First-principles data

Calculations on gamma-GaSe (space group R3m) (-0.8% strain applied along the [11-20] axis) with PET-MAD-S 1.6+D3(BJ) (machine-learned potential) yield a softest optical mode frequency at q = 0 (negative if unstable) of 58.12 cm^-1.
Calculations on intermetallic Lu2Ir3Ga (space group R-3m) with DFT-r2SCAN yield an out-of-plane (c-axis) ρλ product of 9.153 10⁻¹⁶ Ω m².
With DFT-r2SCAN, we obtain for Y3ZrO (space group Pm-3m) an average DOS within approximately ±0.2 eV of the Fermi level of 1.220 states/eV per atom, a G_VRH of 30.46 GPa, a VRH Young's modulus of 80.70 GPa, a C11 of 92.86 GPa, a C12 of 68.68 GPa and a C44 of 55.50 GPa.
As measured, unstrained MnB2 (P6/mmm) has a band gap of 0 eV (a metal, no gap). Calculations on AlB2-type MnB2 (space group P6/mmm) (+1.12% shear strain between [0001] and [11-20]) with DFT-PBEsol yield a calculated band-gap energy of 0.00 eV.
With DFT-r2SCAN, we obtain for TaAgZn2 (space group P4mm) a cell volume per atom of 15.6 Å^3/atom.
Calculations on CuAuAg4 (space group C2/m) with PET-MAD-S 1.6 (machine-learned potential) yield a G_VRH of 31.22 GPa, a VRH Young's modulus of 85.06 GPa, a VRH Poisson's ratio of 0.362, a polycrystalline longitudinal sound velocity of 3.534 km/s, a transverse sound velocity v_t of the polycrystalline aggregate of 1.641 km/s and a Debye temperature from elastic wave velocities of 216.1 K.
With DFT-r2SCAN, we obtain for BeIn2SnAs2P2 (space group C2) (at 2 GPa) a cell volume per atom of 23.3 Å^3/atom.
Calculations on Cs2TeI4 (space group I4/mmm) with DFT-PBEsol yield a Debye temperature from elastic wave velocities of 94.07 K.
With DFT-r2SCAN, we obtain for Ca2Ru4Ge2AsP (space group Amm2) a calculated band-gap energy of 0.00 eV.
Calculations on the indium tantalum selenide InTaSe4 (space group P2/c) (+2% axial strain along [100] at fixed cross-section) with HISS+SOC (remark: doubtful) yield a calculated band-gap energy of 0.50 eV.
Calculations on Ti2MoPd (space group Fm-3m) with EAM (force field) yield a cell volume per atom of 16.9 Å^3/atom.
With DFT-PBEsol, we obtain for Ni3In (space group Pm-3m) a cell volume per atom of 12.5 Å^3/atom.